Computed values

Ag11As (space group C2/m) by PBEsol => magnetic moment per atom 0.00 Bohr magnetons per atom
trigonal BaBiVO₆ (space group P3, No. 143) by r2SCAN+U => heat of formation -2.06 eV atom⁻¹